Crystal & Space group & Method & Total magnetic moment per atom [μ_B/atom] \\
\hline
cubic Th2Ca2Ge3 & I213 & r²SCAN & 0.00 \\